Calculated properties

formula	space group	system	functional	remark	result
amorphous In-Zn-O with In:Zn = 1:5	-	O atom (bonded to 3 Zn at 1.88 to 1.94 Å), defect-free, quenched sample 6	HSE06 on r2SCAN geometries	such values missed their lab check; a learned potential made the glass; the sign means little, as η is near 1	quadrupole coupling C_Q of ¹⁷O -2.84 MHz
Ta3N5	Cmcm	Ir on Ta's site, on the 8f site with 6 N neighbours at a mean 2.09 Å, with the pure elements as reservoirs	HSE06 hybrid DFT	a hybrid suits this metal reservoir poorly; not checked against measurements	formation energy with Fermi level at valence band top (charge 0) 7.07 eV; formation energy with Fermi level at valence band top (charge -1) 8.08 eV; formation energy with Fermi level at valence band top (charge -2) 9.66 eV
amorphous indium gallium zinc oxide with an atomic ratio of In:Ga:Zn = 10:1:1	-	O atom (of a hydroxyl; neighbours In at 2.16 Å (which has 6 O), In at 2.22 Å (5 O), In at 2.46 Å (6 O); H at 0.970 Å; 0.97 Å from the defect) at interstitial H (charge +1; as a hydroxyl; nearest metals In at 2.5 Å, In at 2.6 Å, In at 2.6 Å, In at 2.8 Å and In at 3.1 Å)	HSE06 on r2SCAN geometries	such values missed their lab check; a learned potential made the glass; includes a lasting rearrangement of the glass	quadrupole coupling C_Q of ¹⁷O -5.67 MHz; field-gradient asymmetry η 0.31
zinc-blende GaAs	-	complex of a Ga vacancy and Si on the Ga site, charge 0, Cs symmetry, local vibrational mode: the 3rd highest of 3	PBEsol at r2SCAN's lattice	the ground state's spin is unsure	harmonic wavenumber (64-site cell, one k-point) 347 cm-1
alpha-Al2O3	R-3c	complex of La on the Al site and Cl on the O site, charge +1, atom: O with 4 Al at 1.89 to 2.13 Å and 1 La at 2.68 Å, 2.7 Å from the defect	HSE06 ΔSCF on r2SCAN geometries	such values missed their lab check	core-level O 1s binding-energy shift (relative to the perfect crystal) 0.40 eV
WF6 adsorbed on α-cristobalite SiO2(101) with 4.9 Cl per nm²	-	coverage 0.61 per nm², intact	rev-vdW-DF2//r2SCAN+rVV10	not checked against measurements	adsorption energy (negative if bound) -0.22 eV
HfZrO4	Pc	complex of Si on the Hf site and Sc on the Hf site, polar orthorhombic phase, Hf and Zr in alternate (001) planes, charge -1	r2SCAN meta-GGA	-	Bader charge of O (one atom 3.7 Å from the defect's centre, the higher in value of 2 sorts there) -1.26 e; Bader charge of O (one atom 3.8 Å from the defect's centre) -1.32 e; Bader charge of Hf (one atom 4.4 Å from the defect's centre) 2.65 e; Bader charge of Zr (one atom 5.2 Å from the defect's centre) 2.66 e
the aqueous cleavage of the Si-O bond of Si(OH)2F-OSiH3 (a cluster model of SiO2) by HF	-	1 further explicit water, etchant at 1 mol/L, associative path	ωB97M-V/SMD//B3LYP-D4	this method missed its lab check	electronic energy of the reactant complex relative to the separated reactants -25.3 kJ/mol; electronic energy of the first transition state relative to the separated reactants (Si-F forms and 2 H transfers) -1.3 kJ/mol; electronic energy of the first intermediate relative to the separated reactants (adduct) -39.0 kJ/mol; electronic energy of the second transition state relative to the separated reactants (2 H transfers) -1.6 kJ/mol; electronic energy of the second intermediate relative to the separated reactants (adduct) -24.2 kJ/mol; electronic energy of the third transition state relative to the separated reactants (Si-O breaks) -18.6 kJ/mol
rhombohedral YOF	R-3m	Au on Y's site	r2SCAN with HSE06 band edges	spin-orbit coupling matters here, and is left out; less sure for a partly filled d or f shell; an unsure finite-size correction; the host's gap may be too narrow	transition level above valence band (-2/-4) 5.15 eV; transition level below conduction band (-2/-4) 1.49 eV
Al in place of Hf at the 180° domain wall on (010) in polar orthorhombic (Pca21) HfO2	-	with the tetragonal pattern kept and the polar layers in register, at -2% biaxial strain across the polar axis, charge -1, defect at (0, 0, 0) of the non-polar parent's cell, one defect per 52 Å² of wall, wall moving with oxygen staying in its cation tetrahedron	r2SCAN on r2SCAN+rVV10 geometries	not checked against measurements	barrier for the same area of wall without the defect 0.190 eV
chlorinated monoclinic-phase HfO2(-111), 2.3 nm⁻² terminal Cl plus 6.9 nm⁻² bridging Cl	-	one impact of a neutral 25 eV Ar atom, incident along the normal, aimed at a point 0.1 Å from the middle of the widest gap between the top atoms, on a line that passes 0.14 Å from O 0.6 Å below the top and 1.89 Å from Hf 0.1 Å below the top, slab at 0 K, depths below the host's highest atom, negative above it	r2SCAN molecular dynamics	the total energy wasn't well conserved; one trajectory, not a mean	kinetic energy of the slab (at 1.2 fs) 0.00 eV; kinetic energy of the slab (at 7.1 fs) 0.00 eV; kinetic energy of the slab (at 13 fs) 0.00 eV; kinetic energy of the slab (at 19.1 fs) 0.04 eV; kinetic energy of the slab (at 25.4 fs) 0.29 eV; kinetic energy of the slab (at 32.1 fs) 1.17 eV
amorphous indium gallium zinc oxide with an atomic ratio of In:Ga:Zn = 3:2:1	-	In atom (bonded to 6 O; 3.25 Å from the defect) at interstitial H (charge -1; as a hydroxyl; nearest metals Ga at 2.3 Å, Ga at 2.5 Å, In at 2.6 Å, In at 3.1 Å and In at 3.2 Å)	r2SCAN meta-GGA	not checked against measurements; a learned potential made the glass; metals trap two of the electrons, and in HSE06 such forms are almost never as stable as charge +1; includes a lasting rearrangement of the glass; without the cell's charged background, about 0.2 eV higher per unit of positive charge; with the core hole its sign may differ	initial-state In 1s binding-energy shift (relative to its element's mean in the defect-free film) 0.08 eV; initial-state In 1s binding-energy shift (relative to the same atom without the defect) -0.02 eV
a 4-atom Pd cluster on monolayer MoTe2	-	unreacted with the surface	DFT (PBEsol)	the same calculation in r2SCAN+rVV10 missed its lab check; rests on an intact structure that is metastable against reacting with the surface	energy of the heaped or upright form less the flat-lying form 0.02 eV
adsorbate-free AlN(10-10)	-	band of the C-H stretch of CH3 bonded to N (the 3rd highest in wavenumber of 6 such; one mode per cell) at the reacting site after the step Hf(NMe2)4 → Hf(NMe2)3* + NMe2*, 0.9 nm² cell	HSE06-D3(BJ)	the product may have lower forms	harmonic wavenumber 3116 cm-1
w-AlN with 6.25% Hf and 2.08% compensating vacancies on the cation sublattice	-	(0001) film at +1% biaxial strain, one quasi-random Al44Hf3N48 cell, lowest unconstrained path found for polarization reversal in 48 formula units	r2SCAN+rVV10	not checked against measurements	switching barrier 77.1 meV per formula unit
diamond(100)-(2×1), with one H on each dimer atom	-	recoil ejection of CH from the surface, kick along the outward normal to the group CH as a whole, which has 3 C-C bonds to the surface and whose C lies 1.01 Å below the highest atom, 1.01 nm² cell at 0 K	PBEsol on r2SCAN geometries	the same calculation in r2SCAN missed its lab check on differences between elements' cohesive energies	frozen-atom removal energy (to take neutral CH far away with every atom frozen) 12.37 eV
the aqueous cleavage of the Sc-O bond of Sc(OH)2(H2O)-OSi(OH)3 (a cluster model of a silicate of Sc) by HF2⁻	-	3 further explicit waters, etchant at 1 mol/L, a path on which the metal first binds the new group	ωB97M-V/C-PCM//B3LYP-D4	this method missed its lab check; the metal has fewer neighbors than in many solids, so may react far more easily than its film; the metal may hold too few waters; ωB97M-V's barriers on metals are below measured ones; forms with a further bridge, which can be much lower, were left out	Gibbs energy barrier at 25 °C (largest rise from the reactants or any minimum reached first) 41.6 kJ/mol; log10 of the Eyring rate per bond in s⁻¹ (25 °C, 1 mol/L of etchant) 5.5
atomic Cl adsorbed on Al/Rh-terminated RhAl(110) precovered with 6.9 Cl per nm²	-	1.01 nm² cell	optB88-vdW//rev-vdW-DF2	the same calculation in rev-vdW-DF2 missed its lab check on clean surfaces	adsorption energy (negative if bound) -3.18 eV; change in adsorption energy from the clean surface (positive if weaker) 0.32 eV
fluorite PtAl2(110) under a thin melt-quenched TiN layer	-	layer of 45 atoms per nm², mean of 2 samples, 148 Å² surface cell	PBEsol + SOC + Boltzmann transport	the same calculation in r2SCAN missed its lab check on pure metals; a learned potential made the layer; so thin a layer can crystallize, which makes the result depend on the cell	diffuseness 1 - p of electron scattering (share of drift momentum lost, 0 if specular) 0.878; added resistivity times thickness per surface of a thick film (averaged over current directions) 13.55 μΩ cm nm; added resistivity times thickness per surface of a thick film (current along [1-10]) 14.06 μΩ cm nm; added resistivity times thickness per surface of a thick film (current along [001]) 13.04 μΩ cm nm
zinc-blende ZnSe	F-43m	Pt interstitial	DD-RSH-CAM	a lower state may be missing; spin-orbit coupling matters here, and is left out; less sure for a partly filled d or f shell; this method missed its lab check	transition level above valence band (+2/0) 0.82 eV; transition level below conduction band (+2/0) 2.26 eV
Ir(111) surface with a (2×2) overlayer of O in fcc hollows at 0.25 ML coverage	-	band of the antisymmetric Ir-O stretch of O bonded to two Ir and Ru (one mode per cell) at the reacting site after the step RuCp2 → Ru(C5H5)* + C5H5*, 1.0 nm² cell	DFT (PBEsol)	the product may have lower forms	mean length of the stretching bonds 2.097 Å
AuAl2	Fm-3m	Pt on the Al site	r2SCAN meta-GGA	-	Bader charge of Pt -1.05 e; magnetic moment of Pt 0 μB; relaxation volume 1.0 Å³; shortest Pt-Au distance 2.77 Å; shortest Pt-Al distance 2.87 Å
SiH3CH3* → SiH2CH3* + H* on the Si-terminated NbSi2(10-12) surface with 7.8 CH3/nm² preadsorbed	-	1.53 nm² cell	optB88-vdW//rev-vdW-DF2	the same calculation in rev-vdW-DF2 missed its lab check on clean surfaces' barriers; the surface itself rearranges; the barrier may be far too high, as the path may not begin at the reactant's lowest pose; the layer rearranges into a higher form than its reference, and a lower one may exist; may include a further rebuilding of the surface	activation barrier from the adsorbed reactant 0.63 eV
amorphous Si3N4 terminated with 4.3 F and 4.3 NH per nm²	-	surface N atom (bonded to H and 2 Si, and to Ga of the adsorbate; 0.8 Å below the adsorbate-free surface's top heavy atom) beside intact adsorbed GaMe3, coverage 0.86 per nm²	r2SCAN+rVV10	one small patch, and a learned potential made the glass; the surface is metastable, as it has a lower form	bond length N-H 1.02 Å; shortest bond length N-Si 1.76 Å; longest bond length N-Si 1.78 Å; bond length N-Ga (to the adsorbate) 2.28 Å